Simulation summary

BeAl2S4 (space group Fd-3m) by r2SCAN => calculated density 2.76 g/cc, decomposition energy (negative if stable) 22 meV atom⁻¹, cohesive energy Ec 4.48 eV per atom
NbAl4 (space group Cmcm) by r2SCAN => magnetic moment per atom 0.00 Bohr magnetons per atom
Co2BeGe2 (space group I4/mmm) by r2SCAN => calculated density 7.62 g/cc, decomposition energy (negative if stable) 269 meV atom⁻¹, cohesive energy Ec 4.08 eV per atom, DOS at the Fermi level 0.16 per eV per atom
P (space group I4/mmm) by optB86b-vdW => calculated Eg 0.00 eV; vs experimental value: P (black phosphorus): band gap = 0.3 eV (multilayer)